Calculated properties

HSE06 hybrid DFT predicts that the point defect Mn$_{\mathrm{In}}$ in IGZO (ZnInGaO$_4$) in No. 160 (ordered structure, charge state +1, 3 unpaired electrons) (remark: its small supercell probably lowers the symmetry) has a nearest-neighbor Mn–O distance (4 O atoms) of 1.96 angstrom, a Mn–O bond-stretching force constant (4 nearest O neighbours) of 3.4 eV/Å², a Mn–O distance (5th nearest O atom) of 1.96 angstrom, a bond-stretching force constant k between Mn and its 5th closest O atom of 3.2 eV/Å², a Mn–O distance (6th nearest O atom) of 1.98 angstrom and a bond-stretching force constant k between Mn and its 6th closest O atom of 2.7 eV/Å².